Simulation summary

compound; symmetry; theory; net moment [μB/atom]
monoclinic CuF₂; P2₁/c; r2SCAN; 0.00
Ni4Al3Si5; P-43m; r2SCAN; 0.00
Ca₃Pt₂; R3̄; r2SCAN; 0.00
Ta₂AsSe₂; R3m; r2SCAN+rVV10; 0.00
CsYCdSe₃; Cmcm; r2SCAN; 0.00
ThClF₃; Pnma; r2SCAN+rVV10; 0.00
SiNF; Pca2₁; r2SCAN; 0.00
SrPd₃; Pm3̄m; PBE; 0.00
malayaite (CaSnSiO₅); -; r2SCAN; 0.00
KPaF6; Cmme; r2SCAN; 0.00
Cs2PtH6; Fm-3m; r2SCAN; 0.00
CsCl-type RuGa; -; r2SCAN; 0.00
SrGa2; Imma; PBEsol; 0.00
K₂ZrO₂(O₂); C2/c; r2SCAN; 0.00
defect chalcopyrite ZnIn₂Se₄; -; r2SCAN; 0.00
KPt2P; P4/nmm; r2SCAN; 0.00
K₈(O₂)(PO₄)₂; C2/m; r2SCAN; 0.00
Na2CO3; C2/m; r2SCAN+rVV10; 0.00
bcc Th; -; r2SCAN; 0.00
PtTeIBr; P2₁/m; optB86b-vdW; 0.00
CsTl₂TaTe₄; I4̄2m; r2SCAN+rVV10; 0.00
La5P4Se; Immm; r2SCAN+rVV10; 0.00
Sr2Ta2O7; Imma; r2SCAN; 0.00
SrHfO₃; Pnma; r2SCAN+rVV10; 0.00